Calculated properties

- AlH(CH3)2I* → Al(CH3)2I* + H* on Al/Cu-terminated η2-CuAl(001) (axes b < c < a): harmonic transition-state theory on RPBE//rev-vdW-DF2 (remark: the barrier may be too low, as DFT didn't follow the whole path) log10(kf/s⁻¹) at 200 °C 2.3, log10(kf/s⁻¹) at 300 °C 4.0, log10(kf/s⁻¹) at 400 °C 5.2, log10 of the backward rate constant in site⁻¹ s⁻¹ at 300 °C and unit coverages 6.0
- RhCl(CO)(a) → RhCl(a) + CO(a) on oxygen-precovered rhodium (211) at 15.0 O nm⁻², surface cell area 1.07 nm²: harmonic transition-state theory on optB88-vdW//rev-vdW-DF2 (remark: the same calculation in rev-vdW-DF2 missed its lab check on clean surfaces' barriers; the surface itself rearranges; the layer rearranges into a higher form than its reference, and a lower one may exist; the search may have missed a lower arrangement of the layer) log10(kf/s⁻¹) at 200 °C -8.9, log10(kf/s⁻¹) at 300 °C -4.9, log10(kf/s⁻¹) at 400 °C -2.0
- reaction Ni(Me-amd)2* → Ni(Me-amd)* + Me-amd* on Al/Ni-terminated NiAl(110) precovered with 2.4 Me-amd per nm², 1.64 nm² cell, Me-amd: N,N'-dimethylacetamidinate: harmonic transition-state theory on optB88-vdW//rev-vdW-DF2 (remark: the same calculation in rev-vdW-DF2 missed its lab check on clean surfaces' barriers; an adsorbed state may be short-lived; the barrier may be far too high, as the path may not begin at the reactant's lowest pose; the saddle has no imaginary mode on a rigid slab; may be too fast, as any rise to the separated fragments isn't counted) log10(kf/s⁻¹) at 200 °C 8.4, log10(kf/s⁻¹) at 300 °C 9.4, log10(kf/s⁻¹) at 400 °C 10.2
- surface reaction HCl(a) → Cl(a) + H(a) over Si-terminated NbSi2(10-12) precovered by Cl at 5.2 per nm², surface cell area 1.53 nm²: harmonic transition-state theory on rev-vdW-DF2 (remark: this method missed its lab check on clean surfaces' barriers) log10(kf/s⁻¹) at 200 °C 10.0, log10(kf/s⁻¹) at 300 °C 10.4, log10(kf/s⁻¹) at 400 °C 10.6, log10 of the backward rate constant in site⁻¹ s⁻¹ at 300 °C and unit coverages 2.2
- reaction Si3H8* + Cl* → SiH3SiH2SiH2* + HCl* on Si-terminated MnP-type RhSi(011) (axes b < a < c) precovered with 7.6 Cl per nm², surface cell area 1.58 nm²: harmonic transition-state theory on r2SCAN+rVV10//rev-vdW-DF2 (remark: the same calculation in rev-vdW-DF2 missed its lab check on clean surfaces' barriers; an adsorbed state may be short-lived; the layer rearranges into a higher form than its reference, and a lower one may exist; may be too fast, as any rise to the separated fragments isn't counted) log10 of the forward rate coefficient in s⁻¹ per surface site at 200 °C, for unit coverages of the reactants 0.5, log10 of the forward rate coefficient in s⁻¹ per surface site at 300 °C, for unit coverages of the reactants 2.2, log10 of the forward rate coefficient in s⁻¹ per surface site at 400 °C, for unit coverages of the reactants 3.5
- reaction Zr(CH3O)(MeCp)2(CH3)* + H* → Zr(CH3O)(MeCp)2* + CH4* on Al-terminated D023-ZrAl3(110): harmonic transition-state theory on r2SCAN+rVV10//rev-vdW-DF2 (remark: the same calculation in rev-vdW-DF2 missed its lab check on barriers) log10 of the forward rate coefficient in s⁻¹ per surface site at 200 °C, for unit coverages of the reactants 3.9, log10 of the forward rate coefficient in s⁻¹ per surface site at 300 °C, for unit coverages of the reactants 5.3, log10 of the forward rate coefficient in s⁻¹ per surface site at 400 °C, for unit coverages of the reactants 6.3, log10 of the backward rate constant in site⁻¹ s⁻¹ at 300 °C and unit coverages -4.2
- Al(CH3)2Cl* → Al(CH3)2* + Cl* on O-precovered, Al-terminated RuAl(100) (16.7 O/nm²), surface cell area 1.07 nm²: harmonic transition-state theory on optB88-vdW//rev-vdW-DF2 (remark: the same calculation in rev-vdW-DF2 missed its lab check on clean surfaces' barriers; the surface itself rearranges; the layer rearranges into a lower form than its reference; it may split as it lands; the layer has a lower arrangement that the search missed; counts from the reactant's rearranged layer; may be too fast, as any rise to the separated fragments isn't counted) log10(kf/s⁻¹) at 200 °C 10.3, log10(kf/s⁻¹) at 300 °C 10.7, log10(kf/s⁻¹) at 400 °C 11.0
- the reaction H2* + Br* → HBr* + H* on Si-terminated ZrSi2(021) (axes c < a < b): harmonic transition-state theory on RPBE//rev-vdW-DF2 log10 of the forward rate coefficient in s⁻¹ per surface site at 200 °C, for unit coverages of the reactants -0.2, log10 of the forward rate coefficient in s⁻¹ per surface site at 300 °C, for unit coverages of the reactants 2.1, log10 of the forward rate coefficient in s⁻¹ per surface site at 400 °C, for unit coverages of the reactants 3.7, log10 of the backward rate constant in site⁻¹ s⁻¹ at 300 °C and unit coverages 9.8
- dissociation of adsorbed CH3CH(CH3)OH to adsorbed CH3CH(CH3)O and H on Ru(0001) with 2.5 preadsorbed acetylacetonate ligands per nm², 1.59 nm² cell, acac: acetylacetonate: harmonic transition-state theory on optB88-vdW//rev-vdW-DF2 (remark: the same calculation in rev-vdW-DF2 missed its lab check on clean surfaces' barriers; the barrier may be too high, as the path starts above the reactants' lowest state; may be too fast, as any rise to the separated fragments isn't counted) log10(kf/s⁻¹) at 200 °C 5.9, log10(kf/s⁻¹) at 300 °C 7.2, log10(kf/s⁻¹) at 400 °C 8.2
- reaction (Cp)* → cyclo[CCHCHCHCH]* + H* on Ni-terminated δ-Ni2Si(100) (axes b < a < c) precovered with 15.3 Si per nm², surface cell area 1.05 nm²: harmonic transition-state theory on optB88-vdW//rev-vdW-DF2 (remark: the same calculation in rev-vdW-DF2 missed its lab check on clean surfaces' barriers; the surface itself rearranges; the barrier may be too high, as the path starts above the reactants' lowest state) log10(kf/s⁻¹) at 200 °C -1.8, log10(kf/s⁻¹) at 300 °C 1.0, log10(kf/s⁻¹) at 400 °C 3.0
- reaction Mo(N(CH3)2)3* → Mo(N(CH3)2)2* + N(CH3)2* on Mo/Si-terminated tetragonal MoSi2(110): harmonic transition-state theory on optB88-vdW//rev-vdW-DF2 (remark: the same calculation in rev-vdW-DF2 missed its lab check on barriers) log10(kf/s⁻¹) at 200 °C 3.0, log10(kf/s⁻¹) at 300 °C 4.6, log10(kf/s⁻¹) at 400 °C 5.7, log10 of the backward rate constant in site⁻¹ s⁻¹ at 300 °C and unit coverages 4.2
- metal–ligand bond scission on Ir(111) (Ir(cyclo[CCHCHCHCH])(cod)* → Ir(cod)* + cyclo[CCHCHCHCH]*), cod: 1,5-cyclooctadiene: harmonic transition-state theory on r2SCAN+rVV10//rev-vdW-DF2 (remark: the same calculation in rev-vdW-DF2 missed its lab check on barriers; an adsorbate's ring lies on the surface, and has nearly left its metal; the saddle has no imaginary mode on a rigid slab) log10(kf/s⁻¹) at 200 °C 6.4, log10(kf/s⁻¹) at 300 °C 7.7, log10(kf/s⁻¹) at 400 °C 8.5
- reaction H2* → 2 H* on Al/Co-terminated CoAl(110) precovered with 14.3 Al per nm², surface cell area 0.91 nm²: harmonic transition-state theory on rev-vdW-DF2 (remark: this method missed its lab check on clean surfaces' barriers; an adsorbed state may be short-lived) log10(kf/s⁻¹) at 200 °C 3.8, log10(kf/s⁻¹) at 300 °C 4.8, log10(kf/s⁻¹) at 400 °C 5.6
- the reaction MoOCl3* → MoCl3* + O* on Mo(110) precovered with 10.7 NH per nm², 1.12 nm² cell: harmonic transition-state theory on optB88-vdW//rev-vdW-DF2 (remark: the same calculation in rev-vdW-DF2 missed its lab check on clean surfaces' barriers; the layer rearranges into a higher form than its reference, and a lower one may exist; it may split as it lands; may be too fast, as any rise to the separated fragments isn't counted; further bonds break past the saddle) log10(kf/s⁻¹) at 200 °C -0.1, log10(kf/s⁻¹) at 300 °C 2.2, log10(kf/s⁻¹) at 400 °C 3.7
- reaction Cu(hfac)(vtms)* → Cu(CF3C(O)CC(CF3)O)(vtms)* + H* on Al-terminated θ-CuAl2(001) precovered with 1.6 hfac per nm², 1.83 nm² cell, hfac: hexafluoroacetylacetonate, vtms: vinyltrimethylsilane, SiC5H12: harmonic transition-state theory on optB88-vdW//rev-vdW-DF2 (remark: the same calculation in rev-vdW-DF2 missed its lab check on clean surfaces' barriers; the surface itself rearranges; the layer rearranges into a higher form than its reference, and a lower one may exist; may be too fast, as any rise to the separated fragments isn't counted) log10(kf/s⁻¹) at 200 °C -10.4, log10(kf/s⁻¹) at 300 °C -6.4, log10(kf/s⁻¹) at 400 °C -3.5, log10 of the probability of reaction per impinging gas molecule at 300 °C, provided the layer does not block it -0.8
- reaction HfH(cyclo[CCHCHCHCH])CpCl* → HfH(cyclo[CCHCHCHCH])Cl* + (Cp)* on Hf/N-terminated HfN(100): harmonic transition-state theory on r2SCAN+rVV10//rev-vdW-DF2 (remark: the same calculation in rev-vdW-DF2 missed its lab check on barriers; the barrier may be far too high, as the path may not begin at the reactant's lowest pose; the saddle is mainly another motion than the bond's breaking) log10(kf/s⁻¹) at 200 °C 3.0, log10(kf/s⁻¹) at 300 °C 4.6, log10(kf/s⁻¹) at 400 °C 5.8, log10 of the backward rate constant in site⁻¹ s⁻¹ at 300 °C and unit coverages 3.0
- *Si3H8 → *SiH3SiH2SiH2 + *H on the Si/Ti-terminated Ti5Si3(0001) facet: harmonic transition-state theory on optB88-vdW//rev-vdW-DF2 (remark: the same calculation in rev-vdW-DF2 missed its lab check on barriers; the program warned about an electronic state; it probably has a faster way to split) log10(kf/s⁻¹) at 200 °C 9.7, log10(kf/s⁻¹) at 300 °C 10.1, log10(kf/s⁻¹) at 400 °C 10.4, log10 of the reaction probability per gas-surface collision at 300 °C 0.0
- dissociation of adsorbed CH4 into adsorbed CH3 and adsorbed H on the Si-terminated (110) surface of Mo3Si precovered with 7.4 CH3 per nm², surface cell area 1.35 nm²: harmonic transition-state theory on rev-vdW-DF2 (remark: this method missed its lab check on clean surfaces' barriers; the layer has a lower arrangement that the search missed; the barrier may be too high, as the path starts above the reactants' lowest state; the layer rearranges into a higher form than its reference, and a lower one may exist) log10(kf/s⁻¹) at 200 °C -3.0, log10(kf/s⁻¹) at 300 °C -0.8, log10(kf/s⁻¹) at 400 °C 0.7, log10 of the probability of reaction per impinging gas molecule at 300 °C, provided the layer does not block it -12.5
- *CH2CH2N(CH2)CH2 → *CH2CH2NCH2 + *CH2 on the Al-terminated (10-11) facet of Ni2Al3: harmonic transition-state theory on optB88-vdW//rev-vdW-DF2 (remark: the same calculation in rev-vdW-DF2 missed its lab check on barriers) log10(kf/s⁻¹) at 200 °C -0.7, log10(kf/s⁻¹) at 300 °C 1.9, log10(kf/s⁻¹) at 400 °C 3.7, log10 of the backward rate constant in site⁻¹ s⁻¹ at 300 °C and unit coverages -4.8
- reaction SiI2OCH(CH3)2* → CH3CH(CH3)O* + SiI2* on Si/Ti-terminated C54-TiSi2(131) (axes a < b < c): harmonic transition-state theory on rev-vdW-DF2 (remark: this method missed its lab check on barriers; further bonds break past the saddle) log10(kf/s⁻¹) at 200 °C 7.9, log10(kf/s⁻¹) at 300 °C 8.8, log10(kf/s⁻¹) at 400 °C 9.4, log10 of the backward rate constant in site⁻¹ s⁻¹ at 300 °C and unit coverages 7.0
- elementary step Si2Cl6* → 2 SiCl3* on a TaSi2(10-12) slab with Si termination and 2.6 N(CH3)2/nm² precoverage, surface cell area 1.53 nm²: harmonic transition-state theory on RPBE//rev-vdW-DF2 (remark: a lower path, on which other bonds change too, may exist; only an estimate, as no saddle converged; may be too fast, as any rise to the separated fragments isn't counted; the reactant is unbound in this method, so this means little) log10(kf/s⁻¹) at 200 °C -7.5, log10(kf/s⁻¹) at 300 °C -3.9, log10(kf/s⁻¹) at 400 °C -1.4
- *SiHI → *SiH + *I on the Co/Si-terminated CoSi2(110) facet: harmonic transition-state theory on RPBE//rev-vdW-DF2 log10(kf/s⁻¹) at 200 °C 11.9, log10(kf/s⁻¹) at 300 °C 12.0, log10(kf/s⁻¹) at 400 °C 12.1, log10 of the backward rate constant in site⁻¹ s⁻¹ at 300 °C and unit coverages 5.5
- reaction Mo((CH3)3CN)2(CH3NCH2)(N(CH3)2)* → Mo((CH3)3CN)2(N(CH3)2)* + CH3NCH2* on Si-terminated Mo5Si3(110): harmonic transition-state theory on rev-vdW-DF2 (remark: this method missed its lab check on barriers; the barrier may be too low, as DFT didn't follow the whole path) log10(kf/s⁻¹) at 200 °C 10.3, log10(kf/s⁻¹) at 300 °C 10.7, log10(kf/s⁻¹) at 400 °C 11.0, log10 of the backward rate constant in site⁻¹ s⁻¹ at 300 °C and unit coverages -3.2
- the reaction SiH3N(CH3)2* → N(CH3)2* + SiH3* on Ni/Si-terminated NiSi(111) precovered with 1.9 dmap per nm², 1.54 nm² cell, dmap: 1-dimethylamino-2-propoxide: harmonic transition-state theory on r2SCAN+rVV10//rev-vdW-DF2 (remark: the same calculation in rev-vdW-DF2 missed its lab check on clean surfaces' barriers; an adsorbed state may be short-lived; the layer has a lower arrangement that the search missed; may be too fast, as any rise to the separated fragments isn't counted) log10(kf/s⁻¹) at 200 °C 9.5, log10(kf/s⁻¹) at 300 °C 10.1, log10(kf/s⁻¹) at 400 °C 10.6